DFT results

clean (100) surface of MgO, ligand transfer O* + NbCl5 → O-NbCl4* + Cl*, which hands Cl to a top Mg atom (originally bonded to 5 O), 1.41 nm² cell
functional: r2SCAN+rVV10
remark: the saddle may be that of another motion
Bader charge of the reacting Mg atom at the transition state: 1.75 e
Bader charge of the reacting O atom at the transition state: -1.28 e
Bader charge of the reacting Nb atom at the transition state: 2.49 e
Bader charge of the reacting Cl atom at the transition state: -0.87 e